## I4/mmm Ba2ZrO4(001) on I-4 ZnIn2Te4(100)
r2SCAN+rVV10 results
work of separation: 0.35 J/m²
shortest distance across: 2.15 Å
interface dipole: -2.28 eV

## HfGe2 on top of InGaP2(001)
DFT-r2SCAN results
interface energy: -0.07 J/m²

## Mo(110) on B-ended ScB2(11−21) (aluminium diboride structure)
r2SCAN+rVV10 results
work of separation: 5.13 J/m²
work of adhesion (at most twice the metal's surface energy): 5.13 J/m²
contact angle: 58 degrees
spacing: 1.48 Å

## crystalline Hf3Ti/HfO2, interfacial oxygen 4.5 nm⁻²
DFT-r2SCAN results
remark: a learned potential made the glass; this method failed its lab check
effective work function: 3.496 eV

## ScAu on top of GaN(10-10)
DFT-r2SCAN results
interface energy: -0.89 J/m²

## tetragonal HfSiS(001)/hexagonal V2AlC(0001)
r2SCAN+rVV10 results
work of separation: 2.95 J/m²
shortest distance across: 2.35 Å
contact potential: -0.15 eV

## Al3Sc(111) on Al-ended 211 MAX-structured Ta2AlC(0001)
r2SCAN+rVV10 results
work of separation: 2.64 J/m²
work of adhesion (at most twice the metal's surface energy): 2.64 J/m²
contact angle: 40 degrees
spacing: 2.42 Å

## Ag(111) on Pb-ended tetragonal perovskite-structured PbTiO3(100)
r2SCAN+rVV10 results
spacing: 2.83 Å

## rock-salt InTe(100)/monoclinic ScTaO4(010) interface
r2SCAN+rVV10 with HSE06 band edges results
remark: this method failed a lab check: a barrier's change between two metals on one substrate
electron barrier: 2.02 eV
hole barrier: 3.77 eV

## GaGeTe on phosphorene
HSE06 with r2SCAN's spin-orbit shift results
calculated lower sheet's gap: 1.554 eV
calculated upper sheet's gap: 1.585 eV

## Lu3Si5 on Si(110), with segregated Sn
DFT-r2SCAN results
interface energy: 0.76 J/m²

## HfRh on top of In2AsP(110)
r2SCAN with HSE06 band edges results
remark: this method failed its lab check
electron barrier: -0.16 eV
hole barrier: 0.91 eV

## Sc(0001) on rutile-structured IrO2(100)
r2SCAN+rVV10 results
remark: the interface didn't stay intact
spacing: -3.10 Å

## a-SiO2/largely crystalline HfO2 with a layer of (Al,Ga)Ox, Al:Ga = 50:50
DFT-r2SCAN results
remark: a learned potential made the glass
threshold shift: 0.173 V
added thickness: 2.043 Å
energy per cation from its crystalline oxide: 0.372 eV

## cubic Laves phase NdPt2(110)/cubic CaF2(110) interface
r2SCAN+rVV10 with HSE06 band edges results
remark: this method failed a lab check: a barrier's change between two metals on one substrate; 4f levels left out
electron barrier: 2.78 eV
hole barrier: 6.71 eV

## P21/m Zn3Mo2O9(10-2) on I-42m Zr3GeO8(001)
r2SCAN+rVV10 results
work of separation: 1.02 J/m²
shortest distance across: 2.00 Å
interface dipole: 0.20 eV

## Ti on top of diamond(110)
r2SCAN with HSE06 band edges results
remark: this method failed its lab check
electron barrier: 4.40 eV
hole barrier: 0.90 eV

## hexagonal Hf5Al3N(0001)/InSe(0001) (P6_3/mmc)
r2SCAN+rVV10 results
remark: this method failed a lab check: work of separation
work of separation: 2.29 J/m²

## BaTiO3/KTaO3 on Sr0.5Pb0.5Zr0.25Sn0.75O3(001)
a dielectric-dependent hybrid+SOC results
hole barrier from the first layer into the second: 0.299 eV
calculated first layer's gap: 3.060 eV
calculated second layer's gap: 3.598 eV

## RhTe on 3C-SiC(110)
r2SCAN with HSE06 band edges results
remark: this method failed its lab check
electron barrier: 0.86 eV
hole barrier: 1.36 eV

## Fm-3m Co2MnSi(110) on P-4m2 AlInP2(100) [zincblende (110)]
r2SCAN+rVV10 with HSE06 band edges results
remark: this method failed a lab check: a barrier's change between two metals on one substrate
electron barrier: 0.66 eV
hole barrier: 1.52 eV

## Au(111) on MoO3(100) (molybdite structure)
r2SCAN+rVV10 results
remark: this method failed a lab check: a work of adhesion's change between two substrates
work of separation: 0.40 J/m²
work of adhesion (at most twice the metal's surface energy): 0.40 J/m²
contact angle: 132 degrees

## cubic ZrN(100)/cubic YPo(100)
r2SCAN+rVV10 results
work of separation: 1.07 J/m²
shortest distance across: 2.56 Å
contact potential: -1.27 eV

## Pnnm Pd2B(010) on Cmcm SnSe(010)
r2SCAN+rVV10 results
remark: this method failed a lab check: work of separation
work of separation: 1.12 J/m²